Simulation summary

At the a collision-limit estimate on CCSD(T)//PBE0-D3(BJ) level, the gas-phase reaction B2H6 → 2 BH3 (remark: not checked against measurements) shows a log10(k∞,max/s⁻¹) at 200 °C of -0.3, a log10(k∞,max/s⁻¹) at 300 °C of 2.8 and a log10(k∞,max/s⁻¹) at 400 °C of 4.9.
According to a collision-limit estimate on PBE0-D3(BJ), the gas-phase reaction [GaBr3]2 → 2 GaBr3 (remark: not checked against measurements) has a log10(k∞,max/s⁻¹) at 200 °C of 8.9, a log10(k∞,max/s⁻¹) at 300 °C of 10.7 and a log10(k∞,max/s⁻¹) at 400 °C of 11.9.
According to a collision-limit estimate on PBE0-D3(BJ), the gas-phase reaction RhCp(CO)(thf) → RhCp(thf) + CO (thf: tetrahydrofuran) (remark: not checked against measurements) has a log10(k∞,max/s⁻¹) at 200 °C of -5.3, a log10(k∞,max/s⁻¹) at 300 °C of -1.2 and a log10(k∞,max/s⁻¹) at 400 °C of 1.8.
At the a collision-limit estimate on PBE0-D3(BJ) level, the gas-phase reaction HfCl4(py) → HfCl4 + pyridine (py: pyridine) (remark: not checked against measurements) shows a log10(k∞,max/s⁻¹) at 200 °C of 7.6, a log10(k∞,max/s⁻¹) at 300 °C of 9.4 and a log10(k∞,max/s⁻¹) at 400 °C of 10.6.
According to a collision-limit estimate on ωB97M-V//PBE0-D3(BJ), the gas-phase reaction Hf(CF3)Cl3 → Hf(CF3)Cl2 + Cl (remark: not checked against measurements; a species has a lower, rearranged form) has a log10(k∞,max/s⁻¹) at 200 °C of -39.3, a log10(k∞,max/s⁻¹) at 300 °C of -29.3 and a log10(k∞,max/s⁻¹) at 400 °C of -22.2.
According to a collision-limit estimate on ωB97M-V//PBE0-D3(BJ), the gas-phase reaction IrCp(CO)(py) → IrCp(CO) + pyridine (py: pyridine) (remark: not checked against measurements; a ground state's spin is unsure) has a log10(k∞,max/s⁻¹) at 200 °C of 1.1, a log10(k∞,max/s⁻¹) at 300 °C of 4.3 and a log10(k∞,max/s⁻¹) at 400 °C of 6.5.
At the a collision-limit estimate on ωB97M(2)//PBE0-D3(BJ) level, the gas-phase reaction Ti(C5Me5)(NEtMe)3 → Ti(C5Me5)(NEtMe)2 + NEtMe (remark: not checked against measurements) shows a log10(k∞,max/s⁻¹) at 200 °C of -9.2, a log10(k∞,max/s⁻¹) at 300 °C of -3.9 and a log10(k∞,max/s⁻¹) at 400 °C of -0.2.
At the a collision-limit estimate on r2SCAN-D4//PBE0-D3(BJ) level, the gas-phase reaction Al(iPr)Cl2 → AlCl2 + iPr (remark: not checked against measurements) shows a log10(k∞,max/s⁻¹) at 200 °C of -10.8, a log10(k∞,max/s⁻¹) at 300 °C of -5.6 and a log10(k∞,max/s⁻¹) at 400 °C of -1.9.
At the a collision-limit estimate on ωB97M(2)//PBE0-D3(BJ) level, the gas-phase reaction TaPhF4 → TaF4 + Ph (remark: not checked against measurements) shows a log10(k∞,max/s⁻¹) at 200 °C of -18.5, a log10(k∞,max/s⁻¹) at 300 °C of -11.8 and a log10(k∞,max/s⁻¹) at 400 °C of -7.1.
At the a collision-limit estimate on PBE0-D3(BJ) level, the gas-phase reaction Ti(NMe2)3(OPh) → Ti(NMe2)3 + OPh (remark: not checked against measurements) shows a log10(k∞,max/s⁻¹) at 200 °C of -21.5, a log10(k∞,max/s⁻¹) at 300 °C of -14.3 and a log10(k∞,max/s⁻¹) at 400 °C of -9.2.
At the a collision-limit estimate on CCSD(T)//PBE0-D3(BJ) level, the gas-phase reaction WBr4 → WBr3 + Br (remark: not checked against measurements) shows a log10(k∞,max/s⁻¹) at 200 °C of -16.8, a log10(k∞,max/s⁻¹) at 300 °C of -10.9 and a log10(k∞,max/s⁻¹) at 400 °C of -6.7.
According to a collision-limit estimate on ωB97M-V//PBE0-D3(BJ), the gas-phase reaction Zr(NMe2)(OH)3 → Zr(OH)3 + NMe2 (remark: not checked against measurements) has a log10(k∞,max/s⁻¹) at 200 °C of -20.0, a log10(k∞,max/s⁻¹) at 300 °C of -13.3 and a log10(k∞,max/s⁻¹) at 400 °C of -8.6.
According to a collision-limit estimate on ωB97M-V//PBE0-D3(BJ), the gas-phase reaction GeH3F → GeH3 + F (remark: not checked against measurements) has a log10(k∞,max/s⁻¹) at 200 °C of -40.1, a log10(k∞,max/s⁻¹) at 300 °C of -30.1 and a log10(k∞,max/s⁻¹) at 400 °C of -23.1.
According to a collision-limit estimate on PBE0-D3(BJ), the gas-phase reaction GeMe3(nPr) → GeMe3 + nPr (remark: not checked against measurements) has a log10(k∞,max/s⁻¹) at 200 °C of -14.5, a log10(k∞,max/s⁻¹) at 300 °C of -8.4 and a log10(k∞,max/s⁻¹) at 400 °C of -4.2.
According to a collision-limit estimate on ωB97M-V//PBE0-D3(BJ), the gas-phase reaction Zr(SiMe3)Cl3 → ZrCl3 + SiMe3 (remark: not checked against measurements) has a log10(k∞,max/s⁻¹) at 200 °C of -6.7, a log10(k∞,max/s⁻¹) at 300 °C of -2.2 and a log10(k∞,max/s⁻¹) at 400 °C of 1.0.
At the a collision-limit estimate on ωB97M(2)//PBE0-D3(BJ) level, the gas-phase reaction Ti(NH2)(NMe2)3 → Ti(NMe2)3 + NH2 (remark: not checked against measurements) shows a log10(k∞,max/s⁻¹) at 200 °C of -24.8, a log10(k∞,max/s⁻¹) at 300 °C of -17.5 and a log10(k∞,max/s⁻¹) at 400 °C of -12.3.
According to a collision-limit estimate on ωB97M(2)//PBE0-D3(BJ), the gas-phase reaction GaCl2(NMe2) → GaCl2 + NMe2 (remark: not checked against measurements) has a log10(k∞,max/s⁻¹) at 200 °C of -15.6, a log10(k∞,max/s⁻¹) at 300 °C of -9.5 and a log10(k∞,max/s⁻¹) at 400 °C of -5.2.
At the a collision-limit estimate on ωB97M-V//PBE0-D3(BJ) level, the gas-phase reaction ReO3Et → ReO3 + Et (remark: not checked against measurements) shows a log10(k∞,max/s⁻¹) at 200 °C of -15.6, a log10(k∞,max/s⁻¹) at 300 °C of -9.5 and a log10(k∞,max/s⁻¹) at 400 °C of -5.2.
According to a collision-limit estimate on r2SCAN-D4//PBE0-D3(BJ), the gas-phase reaction Mn(MeCp)2 → Mn(MeCp) + MeCp (remark: not checked against measurements; a ground state's spin is unsure) has a log10(k∞,max/s⁻¹) at 200 °C of -9.9, a log10(k∞,max/s⁻¹) at 300 °C of -4.3 and a log10(k∞,max/s⁻¹) at 400 °C of -0.4.
At the a collision-limit estimate on ωB97M(2)//PBE0-D3(BJ) level, the gas-phase reaction Cu(hfac)2(OH2) → Cu(hfac)2 + H2O (hfac: hexafluoroacetylacetonato) (remark: not checked against measurements; at the collision or kT/h limit) shows a log10(k∞,max/s⁻¹) at 400 °C of 13.1.
At the a collision-limit estimate on ωB97M-V//PBE0-D3(BJ) level, the gas-phase reaction WMe5 → WMe4 + Me (remark: not checked against measurements) shows a log10(k∞,max/s⁻¹) at 200 °C of -0.5, a log10(k∞,max/s⁻¹) at 300 °C of 2.7 and a log10(k∞,max/s⁻¹) at 400 °C of 5.0.
According to a collision-limit estimate on r2SCAN-D4//PBE0-D3(BJ), the gas-phase reaction [Mg(NH2)2]2 → 2 Mg(NH2)2 (remark: not checked against measurements) has a log10(k∞,max/s⁻¹) at 200 °C of -9.7, a log10(k∞,max/s⁻¹) at 300 °C of -4.7 and a log10(k∞,max/s⁻¹) at 400 °C of -1.2.
At the a collision-limit estimate on ωB97M(2)//PBE0-D3(BJ) level, the gas-phase reaction Rh(MeCp)(cod) → Rh(cod) + MeCp (cod: 1,5-cyclooctadiene) (remark: not checked against measurements; far from the other functionals) shows a log10(k∞,max/s⁻¹) at 200 °C of -26.5, a log10(k∞,max/s⁻¹) at 300 °C of -18.2 and a log10(k∞,max/s⁻¹) at 400 °C of -12.4.
At the a collision-limit estimate on ωB97M(2)//PBE0-D3(BJ) level, the gas-phase reaction Ru(thd)3 → Ru(thd)2 + thd (thd: 2,2,6,6-tetramethyl-3,5-heptanedionato) (remark: not checked against measurements) shows a log10(k∞,max/s⁻¹) at 200 °C of -18.6, a log10(k∞,max/s⁻¹) at 300 °C of -11.4 and a log10(k∞,max/s⁻¹) at 400 °C of -6.3.
According to a collision-limit estimate on ωB97M(2)//PBE0-D3(BJ), the gas-phase reaction AuCl(C2Me2) → AuCl + butyne (C2Me2: 2-butyne, butyne: 2-butyne) (remark: not checked against measurements) has a log10(k∞,max/s⁻¹) at 200 °C of -4.9, a log10(k∞,max/s⁻¹) at 300 °C of -1.0 and a log10(k∞,max/s⁻¹) at 400 °C of 1.7.
According to a collision-limit estimate on ωB97M-V//PBE0-D3(BJ), the gas-phase reaction BCl2(OMe) → BCl(OMe) + Cl (remark: not checked against measurements) has a log10(k∞,max/s⁻¹) at 200 °C of -39.2, a log10(k∞,max/s⁻¹) at 300 °C of -29.4 and a log10(k∞,max/s⁻¹) at 400 °C of -22.5.
At the a collision-limit estimate on r2SCAN-D4//PBE0-D3(BJ) level, the gas-phase reaction [AlEtCl2]2 → 2 AlEtCl2 (remark: not checked against measurements) shows a log10(k∞,max/s⁻¹) at 200 °C of 5.4, a log10(k∞,max/s⁻¹) at 300 °C of 7.9 and a log10(k∞,max/s⁻¹) at 400 °C of 9.7.
At the a collision-limit estimate on ωB97M-V//PBE0-D3(BJ) level, the gas-phase reaction Si(SiMe3)(NMe2)3 → Si(NMe2)3 + SiMe3 (remark: not checked against measurements) shows a log10(k∞,max/s⁻¹) at 200 °C of -17.1, a log10(k∞,max/s⁻¹) at 300 °C of -10.6 and a log10(k∞,max/s⁻¹) at 400 °C of -6.1.
According to a collision-limit estimate on ωB97M(2)//PBE0-D3(BJ), the gas-phase reaction LaCp3(PH3) → LaCp3 + PH3 (remark: not checked against measurements) has a log10(k∞,max/s⁻¹) at 200 °C of 11.6 and a log10(k∞,max/s⁻¹) at 300 °C of 12.6.
At the a collision-limit estimate on CCSD(T)//PBE0-D3(BJ) level, the gas-phase reaction Si(NHMe)(OMe)3 → Si(OMe)3 + NHMe (remark: not checked against measurements) shows a log10(k∞,max/s⁻¹) at 200 °C of -30.9, a log10(k∞,max/s⁻¹) at 300 °C of -22.2 and a log10(k∞,max/s⁻¹) at 400 °C of -16.0.
According to a collision-limit estimate on ωB97M-V//PBE0-D3(BJ), the gas-phase reaction [GaH2Cl]2 → 2 GaH2Cl (remark: not checked against measurements) has a log10(k∞,max/s⁻¹) at 200 °C of 6.1, a log10(k∞,max/s⁻¹) at 300 °C of 8.1 and a log10(k∞,max/s⁻¹) at 400 °C of 9.5.
At the a collision-limit estimate on ωB97M(2)//PBE0-D3(BJ) level, the gas-phase reaction BH2(OSiMe3) → BH2 + OSiMe3 (remark: not checked against measurements) shows a log10(k∞,max/s⁻¹) at 200 °C of -52.1, a log10(k∞,max/s⁻¹) at 300 °C of -39.7 and a log10(k∞,max/s⁻¹) at 400 °C of -31.0.